Simulation summary

With r2SCAN meta-GGA, we obtain for BaHg2BiSb (space group P21/m) a volume of 32.4 Å^3/atom. Calculations on Na3Mn2BiO6 (space group C2/m) with PBE0-1/3 yield a computed electronic band gap of 3.71 eV. Calculations on Cu2ZnSnSeTe3 (space group Ama2, no. 40) with vdW-DF-cx yield a DOS within ~0.4 eV of EF of 0.169 states/eV per atom. Calculations on In4N2AsSb (space group P-4m2) (+1.5% uniaxial strain along [100], other dimensions held) with DFT (PBEsol) yield a DOS within ~0.2 eV of EF of 0.263 states/eV per atom, an E(ε) − E(0) of 1.667 meV/atom and a tension-positive uniaxial stress of 1.657 GPa. Calculations on ScAuHg (space group P4/mmm, no. 123) with HSE06 hybrid DFT yield a computed electronic band gap of 0.00 eV. With SevenNet-l3i5 (machine-learned potential), we obtain for Fe10SnSi (space group C2/m) a ΔHf of -0.09 eV per atom. Calculations on Li2TeCl6 (space group P-31c, no. 163) with vdW-DF3-opt1 yield a CBM effective mass of 1.37 mₑ. Calculations on PbHg2Te3 (space group P-3m1) with optB88-vdW yield a DOS within ~0.2 eV of EF of 0.383 states/eV per atom. With r2SCAN+rVV10, we obtain for Sn2SiPTe2 (space group P-4m2, no. 115) a ρ_calc of 6.144 g/cm^3, an avg. NN distance rNN of 2.901 Å, a cell parameter a of 3.762 Å, a cell parameter along the c axis of 10.53 Å and an average nearest-neighbor distance at the 8-coordinate Sn site of 3.025 Å. With rVV10, we obtain for Sn3Se4 (space group P21/c, no. 14) a volume of 28.1 Å^3/atom. Calculations on Sr2Pd2TeSeO12 (space group C2, no. 5) with HSE03 yield a CBM effective mass of 2.39 mₑ. With DFT-LDA, we obtain for FePtO3 (space group R-3, no. 148) (remark: not the ground state) a net magnetic moment μ of 0.00 μ_B/atom.